PBEsol on HSE06 geometries gives Si on Al's site next to a vacancy of N in wurtzite AlN in P63mc (charge +1, spin 1/2, about Cs symmetry, nucleus: N with 1 Si at 1.80 Å and 3 Al at 1.91 to 1.94 Å, 1.8 Å from the atom with the most spin) a ¹⁴N isotropic hyperfine coupling constant of 18.0 MHz, a ¹⁴N dipolar HFCC A_dip (A∥ = A_iso + 2A_dip) of 2.28 MHz, a quadrupolar coupling constant C_Q for nitrogen-14 of 0.91 MHz and a site spin magnetisation (Voronoi-cell integration) of 0.051 electrons.
r2SCAN on HSE06 geometries gives the Ag_Ga defect in hexagonal GaN (charge -1, spin 1/2, about C3v symmetry, nucleus: N with 4 Ga at 1.94 to 1.96 Å, 3.04 Å from the atom with the most spin, mean of 3 alike) (remark: in a test radical the isotropic part was over 25% off the all-electron value) a ¹⁴N isotropic hyperfine coupling constant of 3.60 MHz and a ¹⁴N dipolar HFCC A_dip (A∥ = A_iso + 2A_dip) of 1.26 MHz.
HSE06 hybrid DFT gives a nearest-neighbor Al_B–B_N pair in h-BN in P6₃/mmc, No. 194 (at the measured lattice, charge -1, spin 1/2, about Cs symmetry, nucleus: N with 3 B at 1.43 to 1.47 Å, 2.51 Å from the atom with the most spin, mean of 2 alike) a ¹⁴N isotropic hyperfine coupling constant of 10.4 MHz, a ¹⁴N dipolar HFCC A_dip (A∥ = A_iso + 2A_dip) of 1.87 MHz, a quadrupolar coupling constant C_Q for nitrogen-14 of 0.52 MHz, an electric field gradient asymmetry parameter of 0.84, a site spin magnetisation (Voronoi-cell integration) of 0.035 electrons and a local s-channel spin population (PAW-sphere projection) of 0.004 electrons.
DD-PBE0 on HSE06 geometries predicts that a nearest-neighbor Hf_Si–V_N pair in β-Si₃N₄ in P6₃/m, No. 176 (charge -2, spin 1/2, on the N site with 3 Si at a mean 1.74 Å, about Cs symmetry, nucleus: N with 3 Si at 1.71 to 1.82 Å, 3.84 Å from the atom with the most spin, mean of 2 alike) has a ¹⁴N isotropic hyperfine coupling constant of 9.77 MHz, a ¹⁴N dipolar HFCC A_dip (A∥ = A_iso + 2A_dip) of 0.79 MHz, a quadrupolar coupling constant C_Q for nitrogen-14 of -2.34 MHz and a site spin magnetisation (Voronoi-cell integration) of 0.023 electrons.